Simulation summary

Formula	Symmetry	Theory	Mean electronic relative permittivity	Long-wavelength refractive index (mean over directions)
Li₃H₃ICl₂Br₃	Cm	r²SCAN	2.687	1.639